Within optB88-vdW//r2SCAN+rVV10, the reaction Ru(PhEt)(Et-chd) → C16H21Ru* + H* (by C-H scission; Ru(PhEt)(Et-chd) = (1-ethyl-1,4-cyclohexadiene)(ethylbenzene)ruthenium) on O-covered TiN(111) (1 ML O in the sites the next N layer would occupy), 1/3 of the O carrying H (0.93 nm² cell) (remark: not checked against measurements) is found to have an energy change of reaction from isolated reactants to adsorbed products of 0.85 eV. The reaction Ru(C6H6)(chd·H)* + H2 → RuH(C6H6)(chd·H)* + H* (with that H on an atom that held the fragment) on amorphous TiO2 (4.1 OH per nm²) after chemisorption of Ru(C6H6)(chd) as O-Ru(C6H6)(chd·H)* at O-H* sites, with no ligand released (1.46 nm² cell) was studied in HSE06-D3(BJ)//r2SCAN+rVV10 (remark: not checked against measurements; a product has no bond to the surface, and might desorb; one patch of a glass that a learned potential made; other bonds change too), where its energy change of reaction from isolated reactants to adsorbed products equals -0.13 eV. The reaction C4H10O3P* + H2 → BuPO3H2 + H* at a full inhibitor layer of butylphosphonic acid (bound by BuPO3H2 + H* → PC4H10O3* + H2; 5.1 per nm²) on silicon (100) surface, 2×1 dimer reconstruction, with one hydrogen atom on each dimer atom (1.18 nm² cell) was studied in optB88-vdW//r2SCAN+rVV10 (remark: r2SCAN+rVV10 missed its lab check on layers' densities and losses), where its overall reaction energy, separated reactants to separated products equals 1.76 eV. Within HSE06-D3(BJ)//r2SCAN+rVV10 with a ωB97M-V cluster correction, the reaction Ge-H* + Ru(tmm)(CO)3 → Ge-Ru(CO)3(tmm·H)* (Ru(tmm)(CO)3 = tricarbonyl(trimethylenemethane)ruthenium) on Si-OH/Ge-H-terminated Si0.5Ge0.5(100), every dimer having OH on its Si and H on its Ge, on alternate sides of the row (1.22 nm² cell) (remark: not checked against measurements; one random arrangement of the alloy) is found to have an energy change of reaction from isolated reactants to adsorbed products of -1.06 eV. The reaction [C2H5S2]* + HfCl4 → Cl* + [C2H5S2]HfCl3 at a full inhibitor layer of 1,2-ethanedithiol (bound by ethanedithiol + OH* → C2H5S2* + H2O; 3.3 per nm²) on amorphous HfO2 surface bearing 6.7 OH groups per nm² (1.19 nm² cell) was studied in rev-vdW-DF2//r2SCAN+rVV10 (remark: not checked against measurements; one patch of a glass that a learned potential made; the separated products may be too high), where its overall reaction energy, separated reactants to separated products equals -0.01 eV. Within rev-vdW-DF2//r2SCAN+rVV10, the reaction Mo(PhEt)* + H2 → MoH(PhEt·H)* on hydroxylated monoclinic ZrO2(-111), with 4.5 bridging OH per nm², carrying the product of Mo(PhEt)2 → Mo(PhEt)* + PhEt (1.33 nm² cell) (remark: not checked against measurements; the path runs on past a lower product; the precursor's own reaction is doubtful) is found to have an energy change of reaction from isolated reactants to adsorbed products of -0.32 eV. Within r2SCAN+rVV10, the reaction HfCp2Me2 → Hf(C5H5)2Me* + Me* (HfCp2Me2 = bis(cyclopentadienyl)dimethylhafnium) on bare Co(0001) (0.84 nm² cell) (remark: not checked against measurements) is found to have an energy of the adsorbed products relative to the separated reactants, with surface annealing of -1.85 eV. Within optB88-vdW//r2SCAN+rVV10, the reaction RuO4 → RuO3(Cl)* + O* (insertion of its Ru=O into the surface's bond to Cl, with what it took from the surface in brackets, in which further bonds part too) on Cu(100) surface with a c(2×2) half layer of Cl in fourfold hollows (1.01 nm² cell) (remark: not checked against measurements; other bonds change too) is found to have an energy change of reaction from isolated reactants to adsorbed products of -0.21 eV.